Calculated properties

Indium incorporated on the magnesium sublattice (InMg) in tetragonal Mg₂HfPd₉ (space group #123) (1 in 4) was studied in r2SCAN+SOC, where its ΔE_sub equals -0.16 eV.

Within r²SCAN, O substituting for N (next to 2 Hf, 2 Ti and 2 V) in Hf2Ti3VN6 (space group Pm) (1 in 12) is found to have a ΔE_sub of -1.75 eV.